First-principles data

compound	method	remark	ΔH_rxn at 298 K [kJ/mol]	reaction Gibbs free energy at 298 K and 1 bar [kJ/mol]	reaction Gibbs free energy at 500 K and 1 bar [kJ/mol]	reaction Gibbs free energy at 700 K and 1 bar [kJ/mol]
the gas-phase reaction InH2(NHtBu) → InH2(NH2) + Me2C=CH2	ωB97M-V//PBE0-D3(BJ)	not checked against measurements	60.4	7	-30	-66